DFT results

[r2SCAN meta-GGA] Ag8Au2Zn [C2/m], 197Au Mössbauer spectrum: electric quadrupole splitting at the gold nucleus = -0.23 mm/s, EFG tensor eigenvalue V_zz for Au = -1.95 ×10²¹ V/m², (V_xx − V_yy)/V_zz at the Au site = 0.89
[r2SCAN meta-GGA] Fe2IrZn [P4/mmm], 193Ir Mössbauer spectrum: electric quadrupole splitting at the iridium nucleus = -2.73 mm/s, EFG tensor eigenvalue V_zz for Ir = -17.7 ×10²¹ V/m², (V_xx − V_yy)/V_zz at the Ir site = 0.00
[r2SCAN meta-GGA] Hf2Ir2Al [Immm], 193Ir Mössbauer spectrum: electric quadrupole splitting at the iridium nucleus = 3.85 mm/s, EFG tensor eigenvalue V_zz for Ir = 21.8 ×10²¹ V/m², (V_xx − V_yy)/V_zz at the Ir site = 0.96
[r2SCAN meta-GGA] Sc2CoIr [P4/mmm], 193Ir Mössbauer spectrum: electric quadrupole splitting at the iridium nucleus = -0.08 mm/s, EFG tensor eigenvalue V_zz for Ir = -0.49 ×10²¹ V/m², (V_xx − V_yy)/V_zz at the Ir site = 0.00
[r2SCAN meta-GGA] NiAuAs2 [P-3m1], 197Au Mössbauer spectrum: electric quadrupole splitting at the gold nucleus = -1.80 mm/s, EFG tensor eigenvalue V_zz for Au = -16.9 ×10²¹ V/m², (V_xx − V_yy)/V_zz at the Au site = 0.00
[r2SCAN meta-GGA] Zr3Ru2Ir [P4/mmm], 193Ir Mössbauer spectrum: electric quadrupole splitting at the iridium nucleus = -1.25 mm/s, EFG tensor eigenvalue V_zz for Ir = -8.09 ×10²¹ V/m², (V_xx − V_yy)/V_zz at the Ir site = 0.00
[r2SCAN meta-GGA] Co4Ni7Ir [P-1], 193Ir Mössbauer spectrum: electric quadrupole splitting at the iridium nucleus = -0.54 mm/s, EFG tensor eigenvalue V_zz for Ir = -3.46 ×10²¹ V/m², (V_xx − V_yy)/V_zz at the Ir site = 0.35
[r2SCAN meta-GGA] GdOsIrSi2 [I-4m2], 193Ir Mössbauer spectrum: electric quadrupole splitting at the iridium nucleus = 1.76 mm/s, EFG tensor eigenvalue V_zz for Ir = 11.4 ×10²¹ V/m², (V_xx − V_yy)/V_zz at the Ir site = 0.00
[r2SCAN+rVV10] CoIrCl6 [P1], 193Ir Mössbauer spectrum: electric quadrupole splitting at the iridium nucleus = 0.76 mm/s, EFG tensor eigenvalue V_zz for Ir = 4.70 ×10²¹ V/m², (V_xx − V_yy)/V_zz at the Ir site = 0.56
[r2SCAN meta-GGA] Ca2IrGa3 [P63/mmc], 193Ir Mössbauer spectrum: electric quadrupole splitting at the iridium nucleus = -1.03 mm/s, EFG tensor eigenvalue V_zz for Ir = -6.71 ×10²¹ V/m², (V_xx − V_yy)/V_zz at the Ir site = 0.00
[r2SCAN meta-GGA] Ni8Ir2Zn [C2/m], 193Ir Mössbauer spectrum: electric quadrupole splitting at the iridium nucleus = 0.44 mm/s, EFG tensor eigenvalue V_zz for Ir = 2.66 ×10²¹ V/m², (V_xx − V_yy)/V_zz at the Ir site = 0.72
[r2SCAN meta-GGA] PdCuAu [I4mm], 197Au Mössbauer spectrum: electric quadrupole splitting at the gold nucleus = -0.07 mm/s, EFG tensor eigenvalue V_zz for Au = -0.70 ×10²¹ V/m², (V_xx − V_yy)/V_zz at the Au site = 0.00
[r2SCAN meta-GGA] Ba3Au2Al3 [Cmcm], 197Au Mössbauer spectrum: electric quadrupole splitting at the gold nucleus = 2.78 mm/s, EFG tensor eigenvalue V_zz for Au = 25.0 ×10²¹ V/m², (V_xx − V_yy)/V_zz at the Au site = 0.54
[r2SCAN meta-GGA] La2Ir2AsPO2 [P4mm], 193Ir Mössbauer spectrum: electric quadrupole splitting at the iridium nucleus = -0.73 mm/s, EFG tensor eigenvalue V_zz for Ir = -4.76 ×10²¹ V/m², (V_xx − V_yy)/V_zz at the Ir site = 0.06
[r2SCAN meta-GGA] AuGaS2 [Cc], 197Au Mössbauer spectrum: electric quadrupole splitting at the gold nucleus = -4.92 mm/s, EFG tensor eigenvalue V_zz for Au = -45.8 ×10²¹ V/m², (V_xx − V_yy)/V_zz at the Au site = 0.28
[r2SCAN meta-GGA] La3AuIn3Ge2 [P-62m], 197Au Mössbauer spectrum: electric quadrupole splitting at the gold nucleus = -0.53 mm/s, EFG tensor eigenvalue V_zz for Au = -4.99 ×10²¹ V/m², (V_xx − V_yy)/V_zz at the Au site = 0.00
[r2SCAN meta-GGA] Ca2IrC2 [P-3m1], 193Ir Mössbauer spectrum: electric quadrupole splitting at the iridium nucleus = -10.32 mm/s, EFG tensor eigenvalue V_zz for Ir = -66.9 ×10²¹ V/m², (V_xx − V_yy)/V_zz at the Ir site = 0.00
[r2SCAN meta-GGA] Y2ZrIr3 [P63/mmc], 193Ir Mössbauer spectrum: electric quadrupole splitting at the iridium nucleus = 4.15 mm/s, EFG tensor eigenvalue V_zz for Ir = 26.9 ×10²¹ V/m², (V_xx − V_yy)/V_zz at the Ir site = 0.08
[r2SCAN+rVV10] NaAuTe2 [P21/c], 197Au Mössbauer spectrum: electric quadrupole splitting at the gold nucleus = 2.72 mm/s, EFG tensor eigenvalue V_zz for Au = 25.5 ×10²¹ V/m², (V_xx − V_yy)/V_zz at the Au site = 0.17
[r2SCAN meta-GGA] Zr4IrPd3 [Pm], 193Ir Mössbauer spectrum: electric quadrupole splitting at the iridium nucleus = 3.36 mm/s, EFG tensor eigenvalue V_zz for Ir = 21.7 ×10²¹ V/m², (V_xx − V_yy)/V_zz at the Ir site = 0.07
[r2SCAN meta-GGA] Ti3IrO [I4/mcm], 193Ir Mössbauer spectrum: electric quadrupole splitting at the iridium nucleus = -0.60 mm/s, EFG tensor eigenvalue V_zz for Ir = -3.89 ×10²¹ V/m², (V_xx − V_yy)/V_zz at the Ir site = 0.08
[r2SCAN meta-GGA] Mg4IrCu2 [R-3m], 193Ir Mössbauer spectrum: electric quadrupole splitting at the iridium nucleus = -0.76 mm/s, EFG tensor eigenvalue V_zz for Ir = -4.95 ×10²¹ V/m², (V_xx − V_yy)/V_zz at the Ir site = 0.00
[r2SCAN meta-GGA] FeCo3Ir [C2/m], 193Ir Mössbauer spectrum: electric quadrupole splitting at the iridium nucleus = 0.20 mm/s, EFG tensor eigenvalue V_zz for Ir = 1.10 ×10²¹ V/m², (V_xx − V_yy)/V_zz at the Ir site = 0.98
[r2SCAN meta-GGA] Fe2Ir [Cmcm], 193Ir Mössbauer spectrum: electric quadrupole splitting at the iridium nucleus = 0.25 mm/s, EFG tensor eigenvalue V_zz for Ir = 1.58 ×10²¹ V/m², (V_xx − V_yy)/V_zz at the Ir site = 0.45